formula, symmetry, system, method, remark, calculated band gap [eV], experiment
In₂BAsSb₂, "Pm, No. 6", -, LDA, -, 0.0, -
PtPdSe₄, "P2₁/c, No. 14", -, rev-vdW-DF2, doubtful: the gap is so narrow that the bands may be crossed or inverted, 0.1, -
Ru₂CoPdSi₈, "R3̄m, No. 166", -, PBEsol, -, 0.0, -
BaSnNb₂O₆, "P4/mmm, No. 123", (001) plane strained biaxially by -1%, PBEsol, -, 0.0, -
PbI₂, -, atomically thin sheet, PBE0@PBE, -, 3.9, -
lead-tin yellow type I (Pb₂SnO₄), "P4₂/mbc, No. 135", at 6 gigapascals, HSE06@PBE, -, 2.9, -
ZrSeTe, "P6̄m2, No. 187", -, WC, -, 0.0, -
LaFe₂Si₂, "I4/mmm, No. 139", -, RPBE, -, 0.0, -
Ta3SbSe10, Pm, -, PBEsol, -, 0.0, -
Ag₂CO₃, "C2/m, No. 12", cell parameters taken from Na₂CO₃, PBEsol, -, 0.5, "unstrained Ag2CO3 (monoclinic, P21/m): band gap = 2.5 eV"
NaBSe₂, "Amm2, No. 38", -, HSE06@PBE, -, 1.0, -
PbCaSn2O6, P4/mmm, -, PBE0@PBE, -, 4.2, -
TaAs, "Fm3̄m, No. 225", -, PW91, -, 0.0, -
CuGaCl₄, "Cmmm, No. 65", at 6 gigapascals, LDA+U, -, 1.1, -
ordered Mg₀.₅Zn₀.₅Se, "R3m, No. 160", (0001) plane strained biaxially by +1.5%, LDA, -, 1.4, -
GeSi₁₁, "Cm, No. 8", -, GFN1-xTB (tight binding), -, 0.5, -